crystal & case & method & remark & thermochemical threshold energy at 0 K [eV] \\
\hline
gas-phase NbCl$_{5}$⁺ production via e⁻ + NbCl$_{5}$(PH$_{3}$) → NbCl$_{5}$⁺ + PH$_{3}$ + 2e⁻ & - & B2GP-PLYP-D3(BJ)//ωB97X-D3(BJ) & not checked against measurements & 10.84 \\
polar dissociation of an isolated AlCl2(OCH2CF3) molecule to AlCl2⁺ and OCH2CF3⁻ by electron impact & - & B2GP-PLYP-D3(BJ)//ωB97X-D3(BJ) & not checked against measurements & 10.37 \\
gas-phase ion-pair formation e⁻ + Cu(acac)(CNMe) → Cu(acac)⁺ + CNMe⁻ (as loosely held pieces) + e⁻ & CNMe: methyl isocyanide, acac: acetylacetonato & PBE0-D3(BJ)//ωB97X-D3(BJ) & not checked against measurements; the double hybrid and the other functionals disagree & 9.66 \\
ZrCl$_{3}$(NH$_{3}$)⁺ + Cl + 2e⁻ channel in electron ionization of gaseous ZrCl$_{4}$(NH$_{3}$) & - & PBE0-D3(BJ)//ωB97X-D3(BJ) & not checked against measurements & 10.92 \\
gas-phase ion-pair formation e⁻ + SiF(NHMe) → Si(NHMe)⁺ + F⁻ + e⁻ & - & B2GP-PLYP-D3(BJ)//ωB97X-D3(BJ) & not checked against measurements & 9.49 \\
dissociative electron capture by SnH(OH)3 in the gas phase giving SnH(OH)2 + OH⁻ & - & ωB97M-V//ωB97X-D3(BJ) & not checked against measurements & 2.19 \\
gas-phase ion-pair formation e⁻ + InMe2(NMe2) → InMe(NMe2)⁺ + CH3⁻ + e⁻ & - & ωB97M-V//ωB97X-D3(BJ) & not checked against measurements & 8.83 \\
loss of neutral SiH$_{3}$ on electron ionization of gaseous SiH$_{3}$(NiPr$_{2}$) to leave a rearranged NiPr$_{2}$⁺ cation and 2 free electrons & - & r2SCAN-D4//ωB97X-D3(BJ) & not checked against measurements & 8.62 \\
gas-phase dissociative electron attachment e⁻ + BH(OMe)2 → BH(OMe)⁻ + OCH3 & - & PBE0-D3(BJ)//ωB97X-D3(BJ) & not checked against measurements & 5.59 \\
gas-phase dissociative ionization e⁻ + GaMe(NMe2)2 → GaMe(NMe2)⁺ + NMe2 + 2 e⁻ & - & r2SCAN-D4//ωB97X-D3(BJ) & not checked against measurements & 9.11 \\
gas-phase DEA reaction TiH$_{3}$(SH) + e⁻ → TiH$_{2}$(SH)⁻ + H & - & B2GP-PLYP-D3(BJ)//ωB97X-D3(BJ) & not checked against measurements & 0.95 \\
gas-phase dissociative ionization e⁻ + AlMe(OSiH3) → Al(OSiH3)⁺ + CH3 + 2 e⁻ & - & ωB97M-V//ωB97X-D3(BJ) & not checked against measurements & 10.24 \\